DFT results

[r²SCAN] In-Ga-Zn oxide (amorphous, 5:1:3 metal atomic ratio), O atom (bonded to 1 In, 1 Ga and 2 Zn; 3.12 Å from the defect) at interstitial H (charge +1; as a hydroxyl; nearest metals Zn at 2.4 Å, Ga at 2.4 Å, In at 2.4 Å, In at 2.5 Å and Zn at 2.6 Å) (remark: such values missed their lab check; a learned potential made the glass): ¹⁷O quadrupolar coupling constant C_Q = 2.24 MHz, quadrupolar asymmetry = 0.55
[HSE06 on r²SCAN geometries] a-In₂O₃, O atom (bonded to 4 In; 3.40 Å from the defect) at an O vacancy (charge +2; the missing O was bonded to 4 In; nearest metals In at 2.4 Å, In at 2.4 Å, In at 2.4 Å, In at 2.5 Å and In at 3.1 Å) (remark: such values missed their lab check; a learned potential made the glass): ¹⁷O quadrupolar coupling constant C_Q = -1.30 MHz
[r²SCAN] In-Ga-Zn oxide (amorphous, 1:4:1 metal atomic ratio), O atom (bonded to 3 Ga; 3.43 Å from the defect) at interstitial H (charge +1; as a hydroxyl; nearest metals Ga at 2.4 Å, Ga at 2.4 Å, Ga at 2.8 Å, Zn at 2.9 Å and Ga at 3.0 Å) (remark: such values missed their lab check; a learned potential made the glass): ¹⁷O quadrupolar coupling constant C_Q = 2.63 MHz, quadrupolar asymmetry = 0.44
[LAK on r²SCAN geometries] amorphous In-Ga oxide (In:Ga = 1:5), O atom (bonded to 3 Ga; 3.52 Å from the defect) at an O vacancy (charge 0; the missing O was bonded to 1 In and 2 Ga; nearest metals In at 1.8 Å, Ga at 1.8 Å, Ga at 3.0 Å, Ga at 3.1 Å and Ga at 3.5 Å) (remark: such values missed their lab check; a learned potential made the glass): ¹⁷O quadrupolar coupling constant C_Q = 5.60 MHz
[r²SCAN with semicore states] amorphous In-Zn mixed oxide with a molar In-to-Zn ratio of 1:2, O atom (bonded to 2 In and 2 Zn at 1.96 to 2.21 Å), pristine structure from quench run 3 (remark: such values missed their lab check; a learned potential made the glass): ¹⁷O quadrupolar coupling constant C_Q = 2.09 MHz
[HSE06 on r²SCAN geometries] amorphous In-Zn mixed oxide with a molar In-to-Zn ratio of 5:1, O atom (bonded to 2 In and 1 Zn; 2.65 Å from the defect) at an O vacancy holding two H (charge +2; as one H on metal and a hydroxyl; the missing O was bonded to 3 In; nearest metals In at 2.0 Å, In at 2.3 Å, In at 2.7 Å, Zn at 2.8 Å and In at 3.5 Å) (remark: such values missed their lab check; a learned potential made the glass): ¹⁷O quadrupolar coupling constant C_Q = 5.82 MHz
[r²SCAN] amorphous In-Ga mixed oxide with a molar In-to-Ga ratio of 1:2, O atom (bonded to 1 In and 3 Ga; 2.42 Å from the defect) at an O vacancy (charge +2; the missing O was bonded to 3 In and 1 Ga; nearest metals In at 2.3 Å, In at 2.3 Å, Ga at 2.5 Å, In at 2.9 Å and Ga at 3.6 Å) (remark: such values missed their lab check; a learned potential made the glass; includes a lasting rearrangement of the glass): ¹⁷O quadrupolar coupling constant C_Q = 2.31 MHz, quadrupolar asymmetry = 0.78
[r²SCAN] amorphous In-Zn mixed oxide with a molar In-to-Zn ratio of 1:3, O atom (bonded to 4 Zn; 3.96 Å from the defect) at interstitial H (charge -1; as a hydroxyl; nearest metals Zn at 2.5 Å, In at 2.5 Å, Zn at 2.6 Å, In at 2.7 Å and Zn at 2.7 Å) (remark: such values missed their lab check; a learned potential made the glass; it may ionize in a larger cell; metals trap two of the electrons, and in HSE06 such forms are almost never as stable as charge +1): ¹⁷O quadrupolar coupling constant C_Q = -2.12 MHz, quadrupolar asymmetry = 0.57
[r²SCAN] amorphous In-Ga-Zn oxide (In:Ga:Zn = 3:1:1), O atom (neighbours In at 2.04 Å (which has 4 O), In at 2.12 Å (5 O), In at 2.15 Å (5 O); 2.58 Å from the defect) at an O vacancy (charge +2; the missing O was bonded to 3 In; nearest metals In at 2.4 Å, In at 2.5 Å, In at 3.0 Å, Zn at 3.1 Å and In at 3.2 Å) (remark: such values missed their lab check; a learned potential made the glass): ¹⁷O quadrupolar coupling constant C_Q = 5.48 MHz, quadrupolar asymmetry = 0.13
[HSE06 on r²SCAN geometries] amorphous Ga-Zn oxide (Ga:Zn = 1:2), O atom (bonded to 2 Ga and 1 Zn; 3.77 Å from the defect) at an O vacancy (charge +2; the missing O was bonded to 1 Ga and 3 Zn; nearest metals Zn at 2.3 Å, Zn at 2.4 Å, Zn at 2.7 Å, Ga at 3.0 Å and Ga at 3.5 Å) (remark: such values missed their lab check; a learned potential made the glass): ¹⁷O quadrupolar coupling constant C_Q = 5.40 MHz
[LAK on r²SCAN geometries] a-InGaZnO₄, O atom (bonded to 1 In and 3 Zn; 3.47 Å from the defect) at an O vacancy holding one H (charge -1; as H on metal; the missing O was bonded to 2 Ga and 1 Zn; nearest metals Ga at 1.4 Å, Zn at 1.9 Å, Ga at 2.3 Å, Ga at 3.0 Å and Zn at 3.4 Å) (remark: such values missed their lab check; a learned potential made the glass; it may ionize in a larger cell; metals trap two of the electrons, and in HSE06 such forms are almost never as stable as charge +1): ¹⁷O quadrupolar coupling constant C_Q = -2.72 MHz
[LAK on r²SCAN geometries] amorphous In-Ga mixed oxide with a molar In-to-Ga ratio of 2:1, O atom (bonded to 3 In; 3.72 Å from the defect) at interstitial H (charge -1; as H on metal; nearest metals Ga at 1.5 Å, In at 2.5 Å, Ga at 2.6 Å, Ga at 3.1 Å and In at 3.4 Å) (remark: such values missed their lab check; a learned potential made the glass; usually not the lowest form at this charge; includes a lasting rearrangement of the glass): ¹⁷O quadrupolar coupling constant C_Q = 4.67 MHz
[HSE06 on r²SCAN geometries] amorphous In-Ga oxide (In:Ga = 3:1), O atom (bonded to 2 In and 1 Ga; 3.56 Å from the defect) at interstitial H (charge -1; as H on metal; nearest metals Ga at 1.6 Å, In at 2.4 Å, In at 3.1 Å, In at 3.3 Å and Ga at 3.6 Å) (remark: such values missed their lab check; a learned potential made the glass; usually not the lowest form at this charge; includes a lasting rearrangement of the glass): ¹⁷O quadrupolar coupling constant C_Q = 5.70 MHz
[LAK on r²SCAN geometries] amorphous Ga-Zn mixed oxide with a molar Ga-to-Zn ratio of 2:1, O atom (bonded to 3 Ga; 3.88 Å from the defect) at interstitial H (charge +1; as a hydroxyl; nearest metals Ga at 2.5 Å, Zn at 2.6 Å, Ga at 3.2 Å, Zn at 3.3 Å and Ga at 3.3 Å) (remark: such values missed their lab check; a learned potential made the glass; includes a lasting rearrangement of the glass): ¹⁷O quadrupolar coupling constant C_Q = 5.51 MHz
[HSE06 on r²SCAN geometries] amorphous In-Zn mixed oxide with a molar In-to-Zn ratio of 1:1, O atom (bonded to 1 In and 3 Zn; 2.46 Å from the defect) at an O vacancy holding two H (charge 0; as two H on metals; the missing O was bonded to 3 In and 1 Zn; nearest metals Zn at 1.9 Å, In at 2.1 Å, In at 2.2 Å, In at 2.8 Å and In at 3.0 Å) (remark: such values missed their lab check; a learned potential made the glass): ¹⁷O quadrupolar coupling constant C_Q = 2.29 MHz
[HSE06 on r²SCAN geometries] amorphous In-Zn oxide (In:Zn = 2:1), O atom (bonded to 4 In; 3.93 Å from the defect) at an O vacancy holding one H (charge +1; as H on metal; the missing O was bonded to 3 In and 1 Zn; nearest metals Zn at 2.0 Å, In at 2.1 Å, In at 2.2 Å, In at 2.8 Å and In at 3.5 Å) (remark: such values missed their lab check; a learned potential made the glass): ¹⁷O quadrupolar coupling constant C_Q = 0.57 MHz
[HSE06 on r²SCAN geometries] In-Ga-Zn oxide (amorphous, 5:1:6 metal atomic ratio), O atom (bonded to 1 In and 3 Zn; 3.09 Å from the defect) at an O vacancy (charge 0; the missing O was bonded to 1 In, 1 Ga and 2 Zn; nearest metals Ga at 1.4 Å, Zn at 1.6 Å, Zn at 1.7 Å, In at 2.7 Å and Zn at 3.3 Å) (remark: such values missed their lab check; a learned potential made the glass): ¹⁷O quadrupolar coupling constant C_Q = -1.75 MHz
[HSE06 on r²SCAN geometries] a-Ga₂O₃, O atom (bonded to 3 Ga; 3.50 Å from the defect) at an O vacancy (charge +2; the missing O was bonded to 3 Ga; nearest metals Ga at 1.8 Å, Ga at 2.1 Å, Ga at 2.4 Å, Ga at 2.8 Å and Ga at 3.3 Å) (remark: such values missed their lab check; a learned potential made the glass; the structure isn't a minimum in HSE06; includes a lasting rearrangement of the glass): ¹⁷O quadrupolar coupling constant C_Q = 5.85 MHz
[HSE06 on r²SCAN geometries] amorphous In-Ga-Zn oxide (In:Ga:Zn = 10:1:1), O atom (bonded to 4 In; 2.82 Å from the defect) at an O vacancy (charge +2; the missing O was bonded to 4 In; nearest metals In at 2.3 Å, In at 2.5 Å, In at 2.5 Å, In at 3.1 Å and In at 3.6 Å) (remark: such values missed their lab check; a learned potential made the glass): ¹⁷O quadrupolar coupling constant C_Q = 3.64 MHz
[LAK on r²SCAN geometries] In-Ga-Zn oxide (amorphous, 1:3:2 metal atomic ratio), O atom (bonded to 2 Ga and 1 Zn; 3.45 Å from the defect) at an O vacancy holding one H (charge -1; as H on metal; the missing O was bonded to 2 Ga and 1 Zn; nearest metals Ga at 1.5 Å, Ga at 1.7 Å, Zn at 2.3 Å, Ga at 3.2 Å and Ga at 3.3 Å) (remark: such values missed their lab check; a learned potential made the glass; metals trap two of the electrons, and in HSE06 such forms are almost never as stable as charge +1): ¹⁷O quadrupolar coupling constant C_Q = 3.88 MHz
[r²SCAN] amorphous In-Ga oxide (In:Ga = 1:1), O atom (bonded to 1 In and 2 Ga; 2.90 Å from the defect) at an O vacancy with one H 3.4 Å away (charge -1; as H on metal; the missing O was bonded to 3 In and 1 Ga; the metals nearest to the vacant site are In at 1.5 Å, In at 2.0 Å, Ga at 2.2 Å, In at 3.3 Å and Ga at 3.6 Å) (remark: such values missed their lab check; a learned potential made the glass; metals trap two of the electrons, and in HSE06 such forms are almost never as stable as charge +1): ¹⁷O quadrupolar coupling constant C_Q = 4.90 MHz, quadrupolar asymmetry = 0.22
[LAK on r²SCAN geometries] amorphous Ga-Zn mixed oxide with a molar Ga-to-Zn ratio of 5:1, O atom (bonded to 2 Ga and 1 Zn; 3.71 Å from the defect) at an O vacancy (charge 0; the missing O was bonded to 3 Ga; nearest metals Ga at 1.5 Å, Ga at 1.6 Å, Ga at 2.2 Å, Ga at 3.1 Å and Zn at 3.5 Å) (remark: such values missed their lab check; a learned potential made the glass; the sign means little, as η is near 1): ¹⁷O quadrupolar coupling constant C_Q = -4.88 MHz
[HSE06 on r²SCAN geometries] amorphous In-Ga-Zn oxide (In:Ga:Zn = 3:2:1), O atom (bonded to 1 In and 2 Ga; 3.16 Å from the defect) at an O vacancy (charge +2; the missing O was bonded to 1 In and 2 Ga; nearest metals In at 2.2 Å, Ga at 2.4 Å, Ga at 3.2 Å, In at 3.7 Å and Ga at 3.8 Å) (remark: such values missed their lab check; a learned potential made the glass): ¹⁷O quadrupolar coupling constant C_Q = 3.92 MHz
[r²SCAN] amorphous In-Zn mixed oxide with a molar In-to-Zn ratio of 1:5, O atom (bonded to 4 Zn; 2.59 Å from the defect) at an O vacancy holding one H (charge +1; as H on metal; the missing O was bonded to 4 Zn; nearest metals Zn at 1.9 Å, Zn at 2.0 Å, Zn at 2.2 Å, Zn at 2.3 Å and Zn at 2.7 Å) (remark: such values missed their lab check; a learned potential made the glass): ¹⁷O quadrupolar coupling constant C_Q = -2.93 MHz, quadrupolar asymmetry = 0.75
[LAK on r²SCAN geometries] In-Ga-Zn oxide (amorphous, 4:1:1 metal atomic ratio), O atom (bonded to 2 In and 2 Ga at 1.84 to 2.48 Å), pristine structure from quench run 7 (remark: such values missed their lab check; a learned potential made the glass): ¹⁷O quadrupolar coupling constant C_Q = -3.64 MHz
[LAK on r²SCAN geometries] amorphous Ga-Zn mixed oxide with a molar Ga-to-Zn ratio of 1:1, O atom (neighbours Ga at 1.86 Å (which has 4 O), Ga at 1.88 Å (4 O), Zn at 2.04 Å (4 O); 3.5 Å from the defect) at an O vacancy (charge 0; the missing O was bonded to 2 Ga and 1 Zn; nearest metals Ga at 1.2 Å, Ga at 1.7 Å, Zn at 2.7 Å, Ga at 3.1 Å and Zn at 3.3 Å) (remark: such values missed their lab check; a learned potential made the glass): ¹⁷O quadrupolar coupling constant C_Q = 3.91 MHz, quadrupolar asymmetry = 0.26
[HSE06 on r²SCAN geometries] amorphous Ga-Zn oxide (Ga:Zn = 1:5), O atom (bonded to 4 Zn; 3.21 Å from the defect) at an O vacancy holding one H (charge -1; as H on metal; the missing O was bonded to 1 Ga and 2 Zn; nearest metals Ga at 1.5 Å, Zn at 1.5 Å, Zn at 1.9 Å, Zn at 3.1 Å and Zn at 3.2 Å) (remark: such values missed their lab check; a learned potential made the glass; it may ionize in a larger cell; metals trap two of the electrons, and in HSE06 such forms are almost never as stable as charge +1): ¹⁷O quadrupolar coupling constant C_Q = 1.79 MHz
[LAK on r²SCAN geometries] In-Ga-Zn oxide (amorphous, 1:3:6 metal atomic ratio), O atom (bonded to 1 In, 1 Ga and 2 Zn; 2.81 Å from the defect) at interstitial H (charge -1; as H on metal; nearest metals In at 1.8 Å, Zn at 1.9 Å, Zn at 2.5 Å, Zn at 3.0 Å and Zn at 3.0 Å) (remark: such values missed their lab check; a learned potential made the glass; usually not the lowest form at this charge): ¹⁷O quadrupolar coupling constant C_Q = 2.34 MHz
[HSE06 on r²SCAN geometries] In-Ga-Zn oxide (amorphous, 1:1:4 metal atomic ratio), O atom (of a hydroxyl; neighbours Zn at 1.98 Å (which has 3 O), Zn at 2.01 Å (4 O), Zn at 2.15 Å (5 O); H at 1.002 Å; 1.0 Å from the defect) at interstitial H (charge -1; as a hydroxyl; nearest metals Zn at 2.3 Å, Zn at 2.7 Å, Zn at 2.7 Å, Ga at 2.8 Å and In at 2.8 Å) (remark: such values missed their lab check; a learned potential made the glass; metals trap two of the electrons, and in HSE06 such forms are almost never as stable as charge +1; includes a lasting rearrangement of the glass): ¹⁷O quadrupolar coupling constant C_Q = -3.80 MHz, quadrupolar asymmetry = 0.64
[LAK on r²SCAN geometries] amorphous In-Ga-Zn oxide (In:Ga:Zn = 2:1:3), O atom (bonded to 1 In, 1 Ga and 1 Zn at 1.81 to 2.12 Å), defect-free, quenched sample 5 (remark: such values missed their lab check; a learned potential made the glass): ¹⁷O quadrupolar coupling constant C_Q = 3.84 MHz